DFT results

PBEsol predicts that the (100) surface of Cu3Se2 (P-421m) (6.2 Å film) has a surface energy γ of 1.2 J/m². revPBE+D3(BJ) predicts that NaPb3(111) (Pm-3m) (14.0 Å film) (remark: doubtful: it includes the strain energy of another functional's geometry) has a surface energy γ of 0.7 J/m². r2SCAN predicts that Ga2BAsSb2(100) (Imm2) (4.0 Å film) (remark: doubtful: it includes the strain energy of another functional's geometry) has a surface energy γ of 0.4 J/m². PBEsol gives θ-Al2O3(100) (17.2 Å film) a surface energy γ of 0.8 J/m². Measurements on Al2O3 (phase not stated) find a mean surface energy of 0.905 J/m² (face). PET-OMat-S (machine-learned potential) predicts that the (100) surface of PtNiAl2 (Pmn21) (6.2 Å film) has a surface energy γ of 1.6 J/m². PBE gives the (001) surface of MnP-type NiSi (Pnma) (11.0 Å film) (remark: doubtful: it includes the strain energy of another functional's geometry) a surface energy γ of 1.9 J/m². PET-OMat-S (machine-learned potential) predicts that the (110) surface of TiTaRu2 (P4/mmm) (8.7 Å film) has a surface energy γ of 2.2 J/m². PBEsol gives MoP4(010) (C2/c) (11.1 Å film) a surface energy γ of 2.2 J/m². PET-OMAD-S (machine-learned potential) gives the (100) surface of Co2ZrSi2 (I4/mmm) (3.7 Å film) a surface energy γ of 2.5 J/m². PBEsol predicts that LiBiO3(11-20) (R-3c) (5.5 Å film) (remark: doubtful: it includes the strain energy of another functional's geometry) has a surface energy γ of 1.1 J/m². r2SCAN predicts that ZnGeAs2(11-20) (R3m) (4.0 Å film) (remark: doubtful: it includes the strain energy of another functional's geometry) has a surface energy γ of 0.5 J/m². PBEsol gives the (001) surface of B20 MnSi (P213) (6.7 Å film) a surface energy γ of 2.5 J/m².